HISS run on Mg2La2Cu2Si3Ge [#5], on the lattice of Mg2La2Ag2Si3Ge finished: mean density of states in a window of roughly ±0.2 eV centred on EF = 0.320 states/eV per atom
PBEsol run on PtCoZnGa [#216] (remark: not the ground state) finished: E_form = -0.37 eV/atom
PBEsol run on Ta3Nb4 [I4/mmm], -1.6% biaxial strain in the (001) plane (remark: without LO-TO splitting) finished: highest phonon wavenumber at q = 0 (without LO–TO splitting) = 209 cm-1
evGW@r2SCAN run on aluminum phosphide [#136], +1.5% biaxial strain in the (100) plane finished: calculated bandgap energy = 2.77 eV [measured: unstrained AlP (phase not stated): band gap 2.45 eV (approximate)]
LDA run on LaCuPdIn [#160] finished: mean density of states in a window of roughly ±0.2 eV centred on EF = 0.731 states/eV per atom, Fermi velocity averaged over the Fermi surface = 4.363 10⁵ m/s
PBEsol run on YZn2AlGa [F222] finished: V/N = 17.6 Å^3/atom
PET-MAD-S 1.6 (machine-learned potential) run on Ti5Ru [#123] finished: Voigt–Reuss–Hill shear modulus = 51.72 GPa, E_Hill = 133.3 GPa, elastic modulus C11 = 211.0 GPa, elastic modulus C12 = 41.34 GPa, elastic modulus C13 = 79.22 GPa, elastic modulus C33 = 131.8 GPa
AM05 run on zinc silicate [#121] finished: E_form = -2.06 eV/atom [measured: Zn2SiO4 (willemite, R-3): formation enthalpy -1584 kJ/mol (298 K)]
PBEsol run on NiAu5 [Cmmm] finished: θD^el = 164.2 K
r²SCAN run on TiNb2C2 [#71] finished: mean density of states in a window of roughly ±0.2 eV centred on EF = 0.447 states/eV per atom, isotropically averaged Drude plasma energy = 4.213 eV, orientation-averaged ρλ product = 13.52 10⁻¹⁶ Ω m²
r²SCAN run on CsSrBiBr6 [#149], -0.8% biaxial strain in the (11-20) plane finished: V/N = 44.9 Å^3/atom
BEEF-vdW run on Rb2CdZnP2 [#187] finished: E_form = -0.37 eV/atom
PET-OMAD-S+D3(BJ) (machine-learned potential) run on MgHgS2 [R-3m], +1% biaxial strain in the (0001) plane finished: strain-induced change in total energy = 1.090 meV per atom, average of the two in-plane principal stresses (tension taken as positive) = 0.741 GPa
HSE06+D3 run on hydrogen bromide phase III [#36], at 1 GPa finished: calculated direct gap Eg,dir = 5.995 eV
HSE06 run on Ag2In2SeSTe2 [#5] finished: Γ-point frequency of the computational cell's topmost phonon branch = 290.8 cm-1, excess enthalpy over a mechanical mixture of I212121 AgInSeTe and I212121 AgInSTe = -0.368 meV per atom
HSE03 run on FePt2Ni [P4/mmm], +1% biaxial strain in the (001) plane, other dimensions held finished: total magnetic moment per atom = 1.42 μB per atom
PBEsol run on Sr5CaAg4Hg2 [C2/m] finished: V/N = 28.2 Å^3/atom
HSE06 run on A-lanthanum oxide, +0.8% biaxial strain in the (10-10) plane finished: calculated bandgap energy = 5.24 eV [measured: unstrained La2O3 (P-3m1): band gap 6.0 eV (approximate)]
LDA run on TaCoGe [P4/nmm], +1.5% uniaxial strain along [001] finished: mean density of states in a window of roughly ±0.2 eV centred on EF = 0.459 states/eV per atom
MACE-MPA-0 (machine-learned potential) run on ditantalum silicide [#164], -1% biaxial strain in the (10-10) plane (remark: without LO-TO splitting) finished: highest phonon wavenumber at q = 0 (without LO–TO splitting) = 369 cm-1
r2SCAN+SOC run on Ta8AlGaGe2 [#89], +2.4% biaxial strain in the (001) plane finished: V/N = 17.3 Å^3/atom
PET-OMat-S (machine-learned potential) run on TiCr2 [#227], +2.25% shear strain between [001] and [110] finished: wavenumber of the lowest-lying optical phonon at the Brillouin zone centre (negative if imaginary) = 227.5 cm-1
PBEsol run on Mn4Al3Si [#123], +0.75% biaxial strain in the (001) plane finished: V/N = 12.0 Å^3/atom
r²SCAN run on SrLuAuS3 [#63] finished: directionally averaged hole effective mass (harmonic mean) = 0.666 m0